We ran RPBE on N diffusion along the Σ11 (113)[1-10] symmetric tilt grain boundary in fcc Rh (remark: the same calculation in r2SCAN missed its lab check) and found that its segregation energy from its most stable site in bulk Rh (negative if bound) is -0.44 eV.